Computed values

| formula | symmetry | case | theory | remark | result |
|---|---|---|---|---|---|
| Cu | #225 | substitutional Be solute on the Cu site at a coherent (111) twin boundary | r2SCAN | - | nearest-neighbor distance of Be on the site nearest the fault plane 2.491 Å; Bader charge on Be in the bulk-like region far from the fault 1.27 e; nearest-neighbor distance of Be far from the fault 2.491 Å; ΔV_rel at a site remote from the fault plane -2.8 Å^3 |
| interstitial Be in a-SiCN:H with 39 at.% H | - | charge +2 e, most stable site in each amorphous cell, cell-averaged | r2SCAN | this method missed its lab check; the glass is a bond-switching model | first-neighbour distance of the Be atom 1.69 Å |